Calculated properties

Within harmonic transition-state theory on rev-vdW-DF2, the dissociation of adsorbed SiI2 into adsorbed SiI and adsorbed I on the Si-terminated (021) surface of C49-TiSi2 (indexed with a < c < b) (remark: this method missed its lab check on barriers; an adsorbate has partly split; the saddle has no imaginary mode on a rigid slab) is found to have a lg(k_fwd/s⁻¹) at 200 °C of 12.2, a lg(k_fwd/s⁻¹) at 300 °C of 12.2 and a lg(k_fwd/s⁻¹) at 400 °C of 12.2.
Within harmonic transition-state theory on r2SCAN+rVV10//rev-vdW-DF2, the reaction CH2CHCHCO* + O* → CHCHCHCO* + OH* on the Rh(211) surface (remark: the same calculation in rev-vdW-DF2 missed its lab check on barriers; the slab's lower magnetic state isn't used) is found to have a log10 of the forward rate constant in s⁻¹ at 200 °C, per site at unit coverages of 0.9, a log10 of the forward rate constant in s⁻¹ at 300 °C, per site at unit coverages of 2.9, a log10 of the forward rate constant in s⁻¹ at 400 °C, per site at unit coverages of 4.3 and a log10 kb (s⁻¹ per site, unit coverages) at 300 °C of 0.1.
Within PBE0-D3(BJ), gaseous TiCl(NMe2)3 is found to have a molecular dipole moment of 3.42 D, a HOMO energy level of -6.52 eV, a theoretical HOMO–LUMO gap of 5.70 eV, a zero-point correction of 647.8 kJ mol⁻¹, a molar entropy under standard conditions of pressure, 298 K of 542 J/(mol K) and a harmonic frequency of the mode with the highest IR intensity of 2982 cm-1.
wurtzite AlN with 8.33% Nd on the cation sublattice (stress-free, one quasi-random Al44Nd4N48 cell, uniform polarization reversal through the layered hexagonal structure) was studied in HSE06 on r2SCAN+rVV10 geometries (remark: 4f levels left out), where its theoretical bandgap (at the transition state) equals 3.53 eV.
an isolated pair of neutral Ru and Os atoms (lowest electronic state found, relative to the separate atoms) was studied in scalar-relativistic LDA (remark: not checked against measurements), where its interaction energy ΔE_int at 0.9 Å equals 386.3 eV and its interaction energy ΔE_int at 1 Å equals 228.2 eV.
a 5-layer stack of MoS2 in AbA BcB CbC BaB AbA stacking (sites lettered from the bottom, anions in capitals) was studied in rev-vdW-DF2 (remark: not checked against measurements), where its vertical distance between the adjacent surface atomic planes of layers 1 and 2, counted from the bottom equals 3.017 Å, its vertical distance between the adjacent surface atomic planes of layers 2 and 3, counted from the bottom equals 3.040 Å, its vertical distance between the adjacent surface atomic planes of layers 3 and 4, counted from the bottom equals 3.017 Å and its vertical distance between the adjacent surface atomic planes of layers 4 and 5, counted from the bottom equals 3.041 Å.
An ordered monolayer of the alcohol C4H10O (R-OH → RO* + H*, R = butyl, H* on a surface anion) on bare (101) surface of anatase TiO2 (2.58 molecules per nm², 1 per cell) was studied in BEEF-vdW on rev-vdW-DF2 geometries (remark: not checked against measurements; protons moved, so the layer isn't quite the equation's product), where its reaction energy per molecule relative to the uncoated surface and gas-phase molecules (negative = favorable) equals -0.95 eV.
The reaction N(surface) + 3/2 F2(g) → 3 F(surface) + 1/2 N2(g) on initially pristine (10-10) surface of β-Si3N4 in which 4.5 nitrogen atoms per nm² have each been exchanged for 3 F (1.32 nm² cell) was studied in rev-vdW-DF2//r2SCAN+rVV10 (remark: not checked against measurements; a rebuilt layer, which a real surface needn't reach), where its average reaction energy from zero to this coverage equals -12.70 eV.